DFT results

| Crystal | Symmetry | Functional | Energy of mixing from TiIrCo4 and AlIrCo4 in the F-43m structure [meV/atom] |
|---|---|---|---|
| TiAlIr₂Co₈ | P-4m2, tetragonal | SevenNet-0 (machine-learned potential) | -1.885 |